Calculated properties

| Crystal | Space group | Theory | Result |
|---|---|---|---|
| Ca7In3N2 | Cmmm | r²SCAN | shear modulus 34 GPa; modulus of elasticity 82 GPa |
| Sc3Ag4 | I4/mmm | r²SCAN | theoretical density 6.90 g/cm³; signed distance to the hull of all other phases (positive above) 28 meV/atom; cohesive energy (E_coh) 3.61 eV/atom; electronic density of states at the Fermi level N(EF) 0.43 per eV per atom |